Simulation summary

Compound	Space group	Method	Result
(NH4)2Cu(PO3F)2·2H2O	No. 12	r²SCAN+rVV10	electron mass (along b) 8.4 m_e
KLiAgBr3	P21/m	r²SCAN+rVV10	electron mass (along b) 0.38 m_e; electron mass (at 3° from the normal to the bc plane) 0.48 m_e; electron mass (at 3° from c) 0.50 m_e
MoSrO4	No. 14	r²SCAN	electron mass (at 7° from the normal to the ab plane) 4.0 m_e; electron mass (at 7° from a) 8.1 m_e; electron mass (along b) 11 m_e
CrTl3Br6	No. 14	r²SCAN+U+rVV10	electron mass (along b) 1.0 m_e; electron mass (at 5° from a) 1.6 m_e; electron mass (at 5° from the normal to the ab plane) 4.2 m_e
CaSbO2At	No. 63	r²SCAN	electron mass (along b) 0.57 m_e; electron mass (along c) 0.57 m_e; electron mass (along a) 0.70 m_e
Na2Lu(CO3)(PO4)	P21/m	r²SCAN	electron mass (along a) 0.52 m_e; electron mass (along b) 0.58 m_e; electron mass (along c) 0.67 m_e
TlRbTeSe4	No. 8	r²SCAN+rVV10	electron mass (at 19° from the normal to the bc plane) 0.17 m_e; electron mass (at 19° from c) 0.70 m_e; electron mass (along b) 0.83 m_e
Mo3InMgLiO12	No. 2	r²SCAN	electron mass (at 5° from a) 2.4 m_e; electron mass (at 11° from the normal to the ab plane) 8.3 m_e; electron mass (normal to the ac plane) 21 m_e
Y2Se3	P21/m	r²SCAN+rVV10	electron mass (along b) 0.33 m_e; electron mass (at 13° from a) 1.5 m_e; electron mass (at 13° from the normal to the ab plane) 6.8 m_e
W2Ag3Na3O6F6	No. 148	r²SCAN	electron mass (in the ab plane) 1.7 m_e; electron mass (along c) 15 m_e
Bi5SrO9	No. 1	r²SCAN+rVV10	electron mass (at 6° from b) 5.3 m_e; electron mass (at 8° from a) 19 m_e
MnCeRbO4	No. 74	r²SCAN+U	electron mass (along b) 5.1 m_e; electron mass (along c) 6.5 m_e; electron mass (along a) 16 m_e
Ga2Ag2TeS3	No. 5	r²SCAN	electron mass (at 20° from the normal to the bc plane) 0.15 m_e; electron mass (along b) 0.17 m_e; electron mass (at 20° from c) 0.18 m_e
Ti2PbSrO6	No. 38	r²SCAN	electron mass (along b) 0.60 m_e; electron mass (along a) 0.61 m_e
K2NiF4-type CdCs2Cl4	No. 139	r²SCAN+rVV10	electron mass (in the ab plane) 0.43 m_e; electron mass (along c) 0.92 m_e
ErBi2O4Cl	P4/mmm	r²SCAN	electron mass (in the ab plane) 0.25 m_e; electron mass (along c) 0.44 m_e
Tl4BrCl3	No. 47	r²SCAN+rVV10	electron mass (along c) 0.24 m_e; electron mass (along b) 0.24 m_e; electron mass (along a) 0.30 m_e
Np(PO4)F	P21/c	r²SCAN	electron mass (along c) 5.3 m_e; electron mass (normal to the bc plane) 42 m_e
PdLiCs2F6	No. 12	r²SCAN	electron mass (at 3° from the normal to the bc plane) 16 m_e; electron mass (along b) 28 m_e
C24H18N4O6PdS2	No. 2	r²SCAN+rVV10	electron mass (at 4° from a) 3.6 m_e; electron mass (at 25° from b) 17 m_e
RhCuGeS4	No. 74	r²SCAN	electron mass (along a) 0.38 m_e; electron mass (along c) 0.40 m_e; electron mass (along b) 0.63 m_e
K2ThB2O6	No. 166	r²SCAN	electron mass (in the ab plane) 0.58 m_e; electron mass (along c) 0.50 m_e
NpSr2K3S6	No. 12	r²SCAN+rVV10	electron mass (along a) 2.0 m_e
Cd4SeS3	No. 31	r²SCAN+rVV10	electron mass (along c) 0.14 m_e; electron mass (along a) 0.15 m_e; electron mass (along b) 0.15 m_e